DFT results

Compound & Case & Method & Remark & Joint adsorption energy of both molecules prior to reaction, with negative values for bound states [eV] \\
\hline
OH-terminated α-quartz SiO2(0001) (9.7 geminal silanols/nm²) & etch step (*O)2Si(OH)2 + HF(g) + NH3(g) → (*O)SiF(OH)2 + *OH + NH3(g) (HF breaking the Si-O back bond, with NH3 as the proton's relay), surface unit cell of 1.44 nm² & ωB97M-V//r2SCAN+rVV10 & not checked against measurements; a proton is already shared or passed in the adsorbed state & -1.15 \\